According to HSE06+BSE, CdCN2 (C2/m) has a BSE refractive index at 589 nm of 2.191.